Simulation summary

Q: What does PBEsol give for HfO₂:Ta,N (Pbcn, Ta cation fraction 6.25%, N anion fraction 3.12%) (0 GPa, Hf₃₀Ta₂O₆₂N₂ quasirandom supercell, single configuration) (remark: not checked against measurements)?
A: The shortest lattice parameter of the pseudocubic cell is 4.897 angstrom, the intermediate pseudocubic lattice constant is 5.190 angstrom and the longest pseudocubic lattice parameter is 5.715 angstrom.

Q: What does r2SCAN-D4//ωB97X-D3(BJ) give for electron-impact dissociative attachment of NO₂ gas forming NO and O⁻ (remark: not checked against measurements)?
A: The reaction threshold energy from thermochemistry at 0 K is 2.12 eV.

Task: estimate the r2SCAN+rVV10 result for Na (single atom) / pristine free-standing graphene (relaxed adsorption geometry).
Answer: QTAIM charge of Na 0.93 e and shortest sodium–carbon distance 2.62 angstrom

Task: estimate the LDA on r2SCAN+rVV10 geometries result for a substrate-free TiO₂ film (tetragonal rutile, P42/mnm) with (001) orientation and 10 layers of cations (2×2 cell, with 2 × (O replaced by 2 F) on each face per 84 Å² cell) (remark: not checked against measurements; these methods wrongly put other TiO2 phases below rutile).
Answer: energy relative to the bulk rutile (P42/mnm) phase and free HF and H2O at 0 K 183.1 meV per cation

Q: What does r2SCAN+rVV10 give for vanadium on Pt's site in free-standing monolayer 1T-PtSe2 (remark: such values missed their lab check)?
A: The (+/0) CTL above the VBM is -0.06 eV, the (+/0) CTL below the CBM is 1.64 eV, the defect level ε(+1/0) with respect to the vacuum level is -6.01 eV, the (0/−) CTL above the VBM is 1.14 eV, the (0/−) CTL below the CBM is 0.43 eV and the defect level ε(0/-1) with respect to the vacuum level is -4.81 eV.

Q: What does LAK + Boltzmann transport with a constant mean free path give for BaNiSn₃ in I4mm (r2SCAN-optimized geometry) (remark: the same calculation in r2SCAN missed its lab check)?
A: The Hall carrier concentration nH at 295 K (from the magnitude of the mean RH) is 3.97 ×10²² cm⁻³ and the Hall mobility per nm of mean free path at 295 K is 0.789 cm² V⁻¹ s⁻¹.

Q: What does PBE0-D3(BJ)/SMD//B3LYP-D4 give for the aqueous cleavage of the Si-As bond of SiH2(OH)-AsH2 (a cluster model of arsenic-doped silicon) by F⁻ (associative attack at 1 molar etchant, with 3 more water molecules included explicitly) (remark: this method missed its lab check)?
A: The G_rel of the reactant complex (RC) at 25 °C, with the infinitely separated reactants set to zero is 17.5 kJ mol⁻¹, the ΔG of TS1 for Si-F bond formation at 25 °C with respect to the separate reactants is 48.5 kJ mol⁻¹, the Gibbs energy change from the separated reactants to the first intermediate (adduct) at 25 °C is 27.7 kJ mol⁻¹, the relative free energy of TS2 at 25 °C (Si-As cleavage, separated reactants taken as zero) is 36.3 kJ mol⁻¹, the Gibbs free energy of the second intermediate (bond cleaved, new group on the central atom) relative to the separated reactants at 25 °C is 25.4 kJ mol⁻¹ and the free energy of the third activated complex (H transfer) relative to the sum of the individual reactant free energies at 25 °C is 26.4 kJ mol⁻¹.

Q: What does ωB97M-V//ωB97X-D3(BJ) give for the dissociation of gaseous AsOBr⁺ into AsO and Br⁺ (remark: not checked against measurements)?
A: The 0 K dissociation energy is 4.07 eV.

Task: estimate the PBEsol result for HfNi₂Si₂ in I4/mmm (remark: not checked against measurements).
Answer: ballistic-limit conductance per cross-sectional area, current crossing the (001) plane 0.917 ×10¹⁵ S/m², ballistic-limit conductance per cross-sectional area, current crossing the (100) plane 0.704 ×10¹⁵ S/m², ballistic-limit conductance per cross-sectional area, current crossing the (110) plane 0.673 ×10¹⁵ S/m², ballistic-limit conductance per cross-sectional area, current crossing the (101) plane 0.750 ×10¹⁵ S/m², ballistic-limit conductance per cross-sectional area, current crossing the (111) plane 0.684 ×10¹⁵ S/m² and orientation-averaged ballistic conductance per unit area 0.779 ×10¹⁵ S/m²

Q: What does PBE0-D3(BJ) give for gaseous SiH3Me?
A: The magnitude of the dipole moment is 0.82 D, the ε_HOMO is -9.23 eV, the calculated ΔE_HOMO-LUMO is 9.03 eV, the ZPE correction to the electronic energy is 159.6 kJ mol⁻¹, the standard molar entropy at 298 K is 255 J/(mol K) and the harmonic frequency of the strongest IR band is 2213 cm⁻¹.

Task: estimate the r2SCAN result for gallium-doped wurtzite Al₀.₇₅Sc₀.₂₅N (16.7% of cation sites) ((0001) growth plane, -3% biaxial strain, disorder represented by a single quasi-random Al₂₈Sc₁₂Ga₈N₄₈ supercell) (remark: not checked against measurements).
Answer: longitudinal acoustic velocity along c (open circuit) 9.44 km s⁻¹

Q: What does TASK give for AlB2-type B₂Sc (remark: not checked against measurements)?
A: The ρλ along the a axis at constant λ is 10.2 ×10⁻¹⁶ Ω m², the ρλ along the c axis at constant λ is 12.9 ×10⁻¹⁶ Ω m² and the directionally averaged resistivity–mean free path product, constant-λ approximation is 11.0 ×10⁻¹⁶ Ω m².

Q: What does ωB97X-D3(BJ) give for gaseous W(C6H6) (name: (benzene)tungsten) (remark: a ground state's spin is unsure)?
A: The ZPVE is 2.762 eV.

Q: What does PBEsol give for Mg/Hf co-substituted wurtzite Al₀.₇₅Sc₀.₂₅N with cation-site fractions of 4.17% Mg and 4.17% Hf (0 GPa, Al₃₂Sc₁₂Hf₂Mg₂N₄₈ quasirandom supercell, single configuration)?
A: The longitudinal acoustic velocity along c (open circuit) is 8.25 km s⁻¹.

Q: What does r2SCAN give for Al-substituted Hf site in an a-HfO₂ layer stack contacted by TaN(001) electrodes (in the a-HfO₂ dielectric, 8.9 Å from the terminating plane of the electrode at interface 2, first shell of 6 O, density per area 8.0×10¹³ cm⁻²) (remark: one site in one model; the defect moves or rebonds away from this site; includes a wider rearrangement of the stack; far spins add noise; not checked against measurements)?
A: The defect formation energy with EF at the electrode's Fermi level, referenced to bulk fcc Al and hcp Hf is 0.95 eV.

Task: estimate the r2SCAN with semicore states result for an O atom (bonded to 1 In and 3 Zn at 2.02 to 2.04 Å) in amorphous oxide with a metal composition of In:Ga:Zn = 1:3:2 (pristine structure from quench run 7) (remark: such values missed their lab check; a learned potential made the glass).
Answer: nuclear quadrupole coupling constant C_Q of ¹⁷O -2.36 MHz

Task: estimate the LAK on r2SCAN geometries result for an O atom (bonded to 1 In, 1 Ga and 1 Zn at 1.80 to 2.09 Å) in a-InGaZnO₄ (cooling rate 3 K/ps) (pristine structure from quench run 2) (remark: such values missed their lab check; a learned potential made the glass).
Answer: nuclear quadrupole coupling constant C_Q of ¹⁷O 4.03 MHz

Q: What does BEEF-vdW on rescaled rev-vdW-DF2 geometries give for zinc replacing one silicon atom in the topmost atomic plane of the cobalt/silicon-terminated (100) surface of CoSi (remark: the same calculation in rev-vdW-DF2 missed its lab check on pure metals)?
A: The energy of segregation from the corresponding site 4.4 Å deep to this site (negative if favorable) is -0.39 eV.

Q: What does optB88-vdW//r2SCAN+rVV10 give for the reaction MoOF5* + H2 → MoHF5(OH)* on MoF₅* + F* on a-HfO₂ (from MoF₆, 6.7 OH/nm², one O moved from the surface to Mo on relaxation) (in-plane cell area 1.19 nm²) (remark: not checked against measurements; one patch of a glass that a learned potential made; the precursor's own reaction is doubtful)?
A: The activation energy Ea referenced to the adsorbed state is 2.11 eV, the transition-state energy relative to the separated reactants is 2.02 eV and the ΔE, separated reactants → adsorbed products is 1.08 eV.

Q: What does r2SCAN give for an In atom (bonded to 6 O; 3.56 Å from the defect) at interstitial H (charge -1; as a hydroxyl; nearest metals Ga at 2.3 Å, In at 2.4 Å, In at 2.6 Å, Zn at 2.7 Å and In at 2.9 Å) in amorphous oxide with a metal composition of In:Ga:Zn = 2:1:2 (remark: such values missed their lab check, which had only other elements; a learned potential made the glass; metals trap two of the electrons, and in HSE06 such forms are almost never as stable as charge +1)?
A: The ¹¹⁵In quadrupole coupling C_Q (eQV_zz/h) is 138 MHz and the electric-field-gradient (EFG) asymmetry η is 0.17.

Q: What does HSE06 ΔSCF on r2SCAN+rVV10 geometries give for a surface Si atom (bonded to 3 Si, and to N of the adsorbate; 0.4 Å below the adsorbate-free surface's top heavy atom; one of 2 alike) beside intact adsorbed HfCp(NMe2)3 on clean (100) surface of silicon with p(2×2) ordering of buckled dimers (adsorption density 0.85 nm⁻²) (remark: its lab check passed, but had no case like this; partly dissociated, with a bond stretched by over 18%)?
A: The Si 2p3/2 XPS binding energy referred to the vacuum level of the surface before adsorption and calibrated to a single measured peak is 104.83 eV and the EB(Si 2p3/2) − EB(substrate Si 2p3/2) is 0.54 eV.

Task: estimate the PBE0-D3(BJ)//ωB97X-D3(BJ) (ωB97X-V for some structures) result for an intermediate in the gas-phase formation of MoH(O)Cl₃ and AlH₂Cl from MoOCl₄ and AlH₃ via ligand exchange (spin multiplicity 1, containing both the breaking and the forming bonds) (remark: not checked against measurements).
Answer: enthalpy relative to the separated reactants at 298 K -94.3 kJ mol⁻¹

Q: What does RPBE//rev-vdW-DF2 give for I adatom overlayer on Si-terminated WSi₂(112) (tetragonal phase) (slab cell with a surface area of 1.24 nm²) (remark: not checked against measurements; the surface itself rearranges)?
A: The average formation energy per adsorbate at a coverage of 5.6 nm⁻², relative to gas-phase I2 is -0.98 eV, the average formation energy per adsorbate at a coverage of 6.4 nm⁻², relative to gas-phase I2 is -0.80 eV, the average formation energy per adsorbate at a coverage of 7.2 nm⁻², relative to gas-phase I2 is -0.66 eV, the average formation energy per adsorbate at a coverage of 8.0 nm⁻², relative to gas-phase I2 is -0.50 eV, the average formation energy per adsorbate at a coverage of 8.8 nm⁻², relative to gas-phase I2 is -0.29 eV and the average formation energy per adsorbate at a coverage of 9.6 nm⁻², relative to gas-phase I2 is -0.11 eV.

Q: What does PBEsol give for H at the Ir(111)/α-quartz SiO₂(0001) coincidence interface with O-terminated SiO₂ (A = 0.83 nm² per solute, coincidence lattice of 13:4 surface meshes, azimuthal rotation 13.9°, SiO₂ strained by -0.4% and -0.4%) (remark: the same calculation in r2SCAN missed its lab check; an idealized interface, with no sites tried inside the SiO2; the partner has distorted; the fracture surfaces are metastable; the bare oxygen-rich face may have a lower form)?
A: The Δ(2γ_int) per solute atom in the Rice-Wang model, solute on the Ir fracture surface (negative = embrittling) is 0.72 eV.

Q: What does r2SCAN+rVV10 give for the reaction Ge (second layer) + Si (top layer) → Ge (top layer) + Si (second layer) (direct exchange between the top two layers; the two bonded atoms swap places directly, with no adatom or vacancy to help) on biaxially strained (−1.5%) clean Si(001)-(2×1) (in-plane supercell area 2.29 nm²) (remark: a bare dimer is flat rather than buckled in some state)?
A: The ZPVE correction to the activation barrier is -0.04 eV and the ZPE contribution to the reaction energy ΔE is 0.00 eV.

Task: estimate the HSE06 (partly with r2SCAN force constants) + T-matrix and Boltzmann transport result for an indium-for-gallium substitution (InGa) in alpha-Ga₂O₃ in R-3c (charge q = 0, n_def = 1×10²⁰ cm⁻³) (remark: the same calculation in r2SCAN missed its lab check).
Answer: mean defect-induced phonon scattering rate at 1.5 THz 0.29 ns⁻¹, mean defect-induced phonon scattering rate at 2 THz 1.1 ns⁻¹, mean defect-induced phonon scattering rate at 3 THz 12 ns⁻¹, mean defect-induced phonon scattering rate at 4 THz 43 ns⁻¹, mean defect-induced phonon scattering rate at 6 THz 25 ns⁻¹ and mean defect-induced phonon scattering rate at 8 THz 48 ns⁻¹

Task: estimate the PBEsol + Boltzmann transport with a constant mean free path result for CuNb₄Si in P4/mcc (r2SCAN-optimized geometry) (remark: the same calculation in r2SCAN missed its lab check; the mean Hall coefficient's sign depends on the scattering that is assumed; so anisotropic that a polycrystal's value can lie far from the mean).
Answer: low-field Hall coefficient R0 for H ∥ a at T = 295 K -0.167 ×10⁻¹⁰ m³/C, normal Hall coefficient at 295 K in a weak magnetic field parallel to c (negative for n-type conduction) 2.96 ×10⁻¹⁰ m³/C and direction-averaged ordinary low-field Hall coefficient RH at 295 K (negative for electrons) 0.876 ×10⁻¹⁰ m³/C

Q: What does CCSD(T)//ωB97X-D3(BJ) give for electron-impact dissociative attachment of BF₂Br gas forming BF₂ and Br⁻ (remark: not checked against measurements)?
A: The reaction threshold energy from thermochemistry at 0 K is 1.11 eV.

Task: estimate the r2SCAN ΔSCF on r2SCAN+rVV10 geometries result for a surface Al atom (bonded to 6 O; 0.7 Å below the adsorbate-free surface's top heavy atom) beside the adsorbed product of the step SiMe3Cl → SiMe3* + Cl* on bare α-Al2O3(0001) (coverage 0.73 per nm²) (remark: its lab check passed, but had no case like this; its calibration, in a metal, may not carry over; the product may have lower forms).
Answer: Al 2p3/2 XPS binding energy referred to the vacuum level of the surface before adsorption and calibrated to a single measured peak 78.72 eV

Task: estimate the PBEsol on HSE06 geometries result for O on C's site next to interstitial O in 4H-SiC in P63mc (4H polytype, charge +1, spin 1/2, on the hexagonal site of C, about Cs symmetry, nucleus: Si with 3 C at 1.87 to 1.89 Å, with the most spin) (remark: this charge is never the stable one).
Answer: Voronoi spin population of the atom 0.393 electrons

Q: What does one-shot HSE06 on r2SCAN+rVV10 orbitals and geometries give for a free-standing (100) film of 6 cation layers cut from antipolar orthorhombic (Pbca) ZrO2 (indexed on a 10.1 × 5.3 × 5.1 Å cell, with 1 × (O replaced by NH) on each face per 27 Å² cell) (remark: not checked against measurements; sensitive to the arrangement of H; the k-mesh can miss a band edge)?
A: The ionisation energy (mean of both faces) is 6.28 eV, the electron affinity averaged over both surfaces is 2.40 eV and the calculated energy gap (counting any surface states) is 3.9 eV.

Task: estimate the transition-state theory with Eckart tunneling on ωB97M-V//ωB97X-D3(BJ) result for the vapor-phase conversion of RuF₅ and SiH₂Cl₂ into RuClF₄ and SiH₂ClF by exchange of ligands (remark: not checked against measurements; overstated, as the saddle lies below the reactants).
Answer: high-pressure-limit log₁₀(reaction efficiency per collision) at 100 °C 0.0, high-pressure-limit log₁₀(reaction efficiency per collision) at 200 °C -0.2, high-pressure-limit log₁₀(reaction efficiency per collision) at 300 °C -0.8 and high-pressure-limit log₁₀(reaction efficiency per collision) at 400 °C -1.4